According to DFT (PBEsol), Zr3Ir6FeCo2 (C2/m) (remark: not the ground state) has a formation energy of -0.5 eV per atom. According to r2SCAN+D3(BJ), ordered Mg0.5Hg0.5S (R-3m) has a formation energy of -0.9 eV per atom.